DFT results

CCSD(T)//ωB97X-D3(BJ) predicts that gaseous BCl2(NSi2H6) (name: dichloro(disilylamino)borane) (remark: not checked against measurements) has an adiabatic ionization energy of 9.82 eV.

PBE0-D3(BJ)//ωB97X-D3(BJ) gives gaseous Si(SiMe3)F2 (name: difluoro(trimethylsilyl)silicon) an adiabatic ionization energy of 6.81 eV.

B2GP-PLYP-D3(BJ)//ωB97X-D3(BJ) gives gaseous BHI2 (name: diiodoborane) (remark: not checked against measurements) an adiabatic ionization energy (AIE) including structural rearrangement of the cation of 9.35 eV, an EA (vertical) of 0.58 eV, an adiabatic electron affinity of 0.93 eV and a vertical electron detachment energy of the anion of 1.64 eV.

CCSD(T)//ωB97X-D3(BJ) gives gaseous MnCl2 (name: manganese dichloride) (remark: not checked against measurements; spin-contaminated) an adiabatic ionization energy of 10.87 eV.

r2SCAN-D4//ωB97X-D3(BJ) gives gaseous BH(NMe2)2 (name: bis(dimethylamino)borane) (remark: not checked against measurements) an adiabatic ionization energy of 7.26 eV.

ωB97M-V//ωB97X-D3(BJ) predicts that gaseous C7H4N (SMILES N#Cc1[c]cccc1) (remark: not checked against measurements) has an adiabatic ionization energy of 8.90 eV.

PBE0-D3(BJ)//ωB97X-D3(BJ) gives gaseous AlEtCl (name: chloro(ethyl)aluminium) an adiabatic ionization energy of 6.91 eV.

PBE0-D3(BJ)//ωB97X-D3(BJ) gives gaseous CH2FCF2 (name: 1,1,2-trifluoroethyl radical) an adiabatic ionization energy of 8.33 eV.

PBE0-D3(BJ)//ωB97X-D3(BJ) gives gaseous MoCl4(NEtMe) (name: tetrachloro(ethylmethylamido)molybdenum) (remark: not checked against measurements; the ion is at best metastable) an adiabatic ionization energy of 8.20 eV.

ωB97M-V//ωB97X-D3(BJ) predicts that gaseous GeBrI3 (name: bromotriiodogermane) (remark: not checked against measurements) has an adiabatic ionization energy (AIE) including structural rearrangement of the cation of 9.27 eV and an adiabatic electron affinity of 2.60 eV.

B2GP-PLYP-D3(BJ)//ωB97X-D3(BJ) gives gaseous InMe2(CH2Ph) (name: (benzyl)dimethylindium) (remark: not checked against measurements; spin-contaminated) an adiabatic ionization energy of 7.04 eV.

ωB97M-V//ωB97X-D3(BJ) gives gaseous CH2CHCH2CH2CH2 (remark: not checked against measurements) an adiabatic ionization energy (AIE) including structural rearrangement of the cation of 6.70 eV.

CCSD(T)//ωB97X-D3(BJ) predicts that gaseous SeH(iPr) (name: hydrido(isopropyl)selenium) (remark: not checked against measurements) has an adiabatic ionization energy of 8.69 eV.

CCSD(T)//ωB97X-D3(BJ) gives gaseous BH2(NHMe) (name: (methylamino)borane) (remark: not checked against measurements) an adiabatic ionization energy of 9.84 eV.

CCSD(T)//ωB97X-D3(BJ) gives gaseous GaHBr2 (name: dibromohydridogallium) (remark: not checked against measurements) an adiabatic ionization energy of 10.25 eV, an EA (vertical) of 0.27 eV, an adiabatic electron affinity of 1.38 eV and a vertical electron detachment energy of the anion of 2.53 eV.

ωB97M-V//ωB97X-D3(BJ) predicts that gaseous AlH(nPr) (name: hydrido(propyl)aluminium) has an adiabatic ionization energy of 6.08 eV.